{"compound": "clean Si0.75Ge0.25(001)-2×1", "system": "band of the bend of SiH bonded to Ge and two Si (2 modes per cell) at the reacting site after the step SiH4(g) → SiH3* + H* (at the two atoms of one dimer (bare Si and bare Si)), 2.4 nm² cell", "method": "r²SCAN+rVV10", "remark": "not checked against measurements; this method's intensities are noisy on Si and Ge, and weak ones by twofold or more; the product may have lower forms", "infrared band strength per cell for out-of-plane polarisation [km/mol]": 0.4}
{"compound": "5-layer stack of GaSe in AbbA CaaC AbbA CaaC AbbA stacking", "system": "sites lettered from the bottom, anions in capitals", "method": "r²SCAN+rVV10", "remark": "not checked against measurements", "zone-center conduction-band minimum (CBM) measured from the upper-surface vacuum level [eV]": -3.809, "layer-projected weight of the conduction band minimum (CBM) on layer 1 from the bottom [%]": 13, "layer-projected weight of the conduction band minimum (CBM) on layer 2 from the bottom [%]": 23, "layer-projected weight of the conduction band minimum (CBM) on layer 3 from the bottom [%]": 28, "layer-projected weight of the conduction band minimum (CBM) on layer 4 from the bottom [%]": 23, "layer-projected weight of the conduction band minimum (CBM) on layer 5 from the bottom [%]": 13}
{"compound": "β-Si₃N₄(0001) (6.0 NH₂/nm², 6.0 NH/nm²)", "system": "O atom (in CH3O3S, which has no bond to the surface; bonded to S; accepting an H bond from N; one of 3 alike) of reacted MeSO3H (split into CH3O3S (with no bond to the surface) and H (on N)), coverage 0.67 per nm²", "method": "r²SCAN ΔSCF on r²SCAN+rVV10 geometries", "remark": "its lab check passed, but had no case like this; other products may be lower", "binding energy Eb of the oxygen 1s level with respect to the vacuum level of the surface without adsorbates (calibrated to one measured line) [eV]": 535.30}
{"compound": "Ru_i in amorphous TiO₂", "system": "charge +4, mean over cells", "method": "r²SCAN+rVV10 on r²SCAN geometries", "remark": "not checked against measurements; a learned potential made the glass; a lower path may be missing", "energy barrier to migrate 10 Å from the most stable site [eV]": 3.34}
{"compound": "the gas-phase oxidative addition Mo(CO)5 + HCl → MoHCl(CO)5", "method": "CCSD(T)//ωB97X-D3(BJ)", "remark": "the same calculation in ωB97M-V missed its lab check on transition metals' reaction enthalpies", "enthalpy of reaction at 298 K [kJ/mol]": -78.3}
{"compound": "O vacancy occupied by two H in amorphous In-Ga-Zn oxide with In:Ga:Zn = 1:3:2", "system": "8 sampled sites that can trap electrons, Fermi level at the conduction band minimum", "method": "DD-PBE0", "remark": "a learned potential made the glass; not checked against measurements", "fraction of sites with thermodynamically stable charge state 0 [%]": 62, "fraction of sites with thermodynamically stable charge state +2 [%]": 38}
{"compound": "the transition state of the gas-phase reaction Al(CH3CH(CH3)O)(CH3)2 + Si(NH2)(OSiH3)3 → Al(CH3)2(NH2) + Si(OSiH3)3(OCH(CH3)2)", "system": "singlet path, step 1 of 2; second reactant: a molecular model of an amino group on oxide; surface modeled: silicon oxynitride", "method": "ωB97X-D3(BJ)", "r(Si–O) for the bond made in the reaction [Å]": 2.37, "MBO(Si–O) for the bond formed during the reaction": 0.21}
{"compound": "gas-phase dissociative ionization e⁻ + SiMe(NH2)2 → SiMe(NH2)⁺ + NH2 + 2 e⁻", "method": "CCSD(T)//ωB97X-D3(BJ)", "remark": "not checked against measurements", "thermochemical onset at 0 K [eV]": 10.73}
{"compound": "clean Ru(0001) surface", "system": "C atom (in C6H5S; bonded to 2 C and S, and to Ru of the surface) of reacted PhSH (split into C6H5S (on Ru) and H (on Ru)), coverage 0.99 per nm²", "method": "r²SCAN ΔSCF on r²SCAN+rVV10 geometries", "remark": "not checked against measurements; other products may be lower", "core-level C 1s binding-energy shift (relative to C bonded to 2 C and S in gaseous PhSH, after adding the adsorbate-free surface's work function) [eV]": -1.43, "initial-state part of the C 1s shift (relative to C bonded to 2 C and S in gaseous PhSH, after adding the adsorbate-free surface's work function) [eV]": 1.43, "final-state (screening) part of the C 1s shift (relative to C bonded to 2 C and S in gaseous PhSH, after adding the adsorbate-free surface's work function) [eV]": -2.86}
{"compound": "tetragonal SnO₂ (P42/mnm) doped with 5.7×10²⁰ cm⁻³ Ti (2.08% of the Sn sites)", "system": "periodic array of neutral dopants, at the undoped r2SCAN lattice, no spin-orbit coupling", "method": "DFT (r2SCAN)", "remark": "not checked against measurements", "mean energy of the lowest Ti d level in the conduction band (above the valence band edge) [eV]": 2.93, "bottom of the lowest Ti d level in the conduction band (above the valence band edge) [eV]": 2.86, "top of the lowest Ti d level in the conduction band (above the valence band edge) [eV]": 3.04, "filling of the lowest Ti d level in the conduction band [%]": 0.0, "share on Ti of the lowest Ti d level in the conduction band [%]": 79}
{"compound": "AlN", "system": "silver substituting for aluminum, charge -2, no free-carrier scattering, averaged over directions", "method": "r²SCAN + T-matrix and Boltzmann transport", "remark": "this method missed its lab check on dopants that give free carriers; the defect's scattering is probably a little low", "critical defect density nc for a 10% loss of lattice thermal conductivity (LTC) at room temperature [cm^-3]": 2.4e+18, "critical defect density nc for a 50% loss of lattice thermal conductivity (LTC) at room temperature [cm^-3]": 4.3e+19}
{"compound": "SiO₂(101) (α-cristobalite, 4.9 single silanols/nm²)", "system": "band of the O-H stretch of OH bonded to Si (one mode per cell) at the reacting site after the step O-HfCl3* + H2O → O-HfCl2(OH)* + HCl (earlier: HfCl4 binds at O-H and loses Cl as HCl), 1.6 nm² cell", "method": "rev-vdW-DF2", "remark": "such values missed their lab check in r2SCAN+rVV10; the product may have lower forms", "wave number (harmonic) [cm^-1]": 3657}